formula  space group  system  functional  remark  result
diamond cubic Si  Fd-3m  C on Si's site next to interstitial C, charge -1, spin 1/2, about C2v symmetry, nucleus: Si with 4 Si at 2.34 to 2.36 Å, 5.49 Å from the atom with the most spin, mean of 4 alike  r2SCAN on HSE06 geometries  -  net spin on the atom (in its Voronoi cell) 0.009 electrons
4H-SiC  P63mc  vacancy of Si next to interstitial O, 4H polytype, charge -1, spin 1/2, on the hexagonal site of Si, about Cs symmetry, nucleus: Si with 4 C at 1.87 to 1.90 Å, 4.56 Å from the atom with the most spin, mean of 2 alike  DFT-HSE06  -  net spin on the atom (in its Voronoi cell) 0.008 electrons; net s spin on the atom (in its PAW sphere) 0.001 electrons; net p spin on the atom (in its PAW sphere) 0.003 electrons; net d spin on the atom (in its PAW sphere) 0.001 electrons
monoclinic hafnium oxide  P2$_{1}$/c  hafnium-site titanium, charge -1, spin 1/2, about C1 symmetry, nucleus: Hf with 7 O at 2.07 to 2.26 Å, 3.42 Å from the atom with the most spin  r2SCAN on HSE06 geometries  -  net spin on the atom (in its Voronoi cell) 0.004 electrons
β-Si3N4  P63/m  Sb on N's site, charge +1, spin 1/2, on the N site with 3 Si at a mean 1.74 Å, about Cs symmetry, nucleus: Si with 4 N at 1.68 to 1.96 Å, 2.61 Å from the atom with the most spin  r2SCAN on HSE06 geometries  this charge is never the stable one  net spin on the atom (in its Voronoi cell) 0.139 electrons